DFT results

compound  space group  method  remark  ΔE_mix vs. F4̄3m ZnSe and F4̄3m CdSe [meV/atom]
ordered Zn₀.₅Cd₀.₅Se  P4̄m2, No. 115  LDA  doubtful: it includes the strain energy of another functional's geometry  13.33